CsMgZn$_3$P$_3$ (space group Pmm2, No. 25)
functional: r2SCAN
V/N: 22.3 Å³ per atom

RbAgSeO$_4$ (space group P6$_3$, No. 173)
functional: HSE06
calculated band gap: 3.83 eV

Ra2PaP3 (space group C2/m)
functional: r2SCAN+rVV10
V/N: 31.4 Å³ per atom

K$_2$Cu$_2$NpTe$_4$ (space group C2/m, No. 12)
functional: r2SCAN+rVV10
calculated band gap: 0.23 eV

ordered RuI$_{1.5}$Br$_{1.5}$ (space group Pm, No. 6)
functional: r2SCAN+rVV10
volume-normalised absorption cross-section of a small spherical particle in water over 400–700 nm: 13 μm²/μm³
volume-normalised absorption cross-section of a small spherical particle in water over 700–1350 nm: 1.7 μm²/μm³

CaCu$_3$O$_4$ (space group Pm$\bar{3}$n, No. 223)
functional: r2SCAN
rate of change of the band gap with pressure: -2.9 meV/GPa
calculated volume deformation potential of the band gap a$_V$: 0.48 eV
calculated dE_g^dir/d ln V: 0.08 eV
volume scaling exponent of the magnetic moment: 0.25
bulk modulus: 168 GPa

Dy$_2$VO$_5$ (space group P2$_1$/c, No. 14)
functional: r2SCAN+U
bulk elastic modulus: 121 GPa

Hf$_6$FeZn$_2$ (space group P$\bar{6}$2m, No. 189)
functional: r2SCAN
DOS at the Fermi level (SOC included): 1.12 per eV per atom
cohesive energy including spin-orbit coupling: 4.96 eV/atom

Ga-1212 Sr$_2$EuCu$_2$GaO$_7$
functional: r2SCAN
calculated smallest valence-to-conduction band separation at the same k-point: 0.32 eV

Li$_2$CeP$_2$ (space group P$\bar{3}$m1, No. 164)
functional: r2SCAN
shear modulus: 37.4 GPa
Young's modulus: 92.3 GPa
negative ratio of transverse to axial strain: 0.23
ρ: 3.61 g/cc
bulk modulus: 57.4 GPa
universal anisotropic index: 0.12
measured: density 3.45 g/cm³ (hexagonal, X-ray density, X-ray diffraction)

ZrMnAl (space group Imma, No. 74)
functional: r2SCAN
remark: metallic, and in good metals electrons carry most of the heat
bulk modulus divided by modulus of rigidity: 1.06
longitudinal elastic wave velocity (v$_l$): 6.07 km/s
v$_t$: 3.92 km/s
average acoustic velocity: 4.30 km/s
Debye temperature T$_D$: 495 K
glass limit of κ$_{lat}$: 1.2 W/m·K

NaAsBr$_4$ (space group C2/c, No. 15)
functional: r2SCAN+rVV10 shifted to the HSE06 gap
static refractive index n(0): 2.17
high-frequency dielectric constant ε$_∞$: 4.71
n(589 nm): 2.30
birefringence Δn at long wavelengths: 0.143
birefringence at 589 nm: 0.197
constringence: 11

TiZn (space group Pmma)
functional: r2SCAN
average net Bader charge per Ti atom: 0.98 e
average net Bader charge per Zn atom: -0.98 e

YbGa$_2$ (space group P6/mmm, No. 191)
functional: r2SCAN
V$_{zz}$ at the Ga nucleus: 4.73 ×10²¹ V/m²
EFG asymmetry (Ga): 0.00
Ga quadrupolar coupling constant C$_Q$ (absolute value): 19.5 MHz
highest Ga NQR frequency: 9.77 MHz

TiNbSn (space group Cmcm, No. 63)
functional: r2SCAN
plasma frequency: 2.44 eV
RMS Fermi velocity: 2.91 ×10⁵ m/s
resistivity–mean free path product (ρλ): 25.5 ×10⁻¹⁶ Ω m²
plasma frequency along the direction where it is lowest: 1.94 eV
largest principal plasma frequency: 2.72 eV
product of bulk resistivity and mean free path (ρ$_{0λ}$) along the optimal axis: 19.7 ×10⁻¹⁶ Ω m²

BaNb$_8$O$_{14}$ (space group Pbam, No. 55)
functional: r2SCAN
stiffness coefficient c$_{44}$: 122 GPa
stiffness coefficient c$_{55}$: 127 GPa
stiffness coefficient c$_{66}$: 126 GPa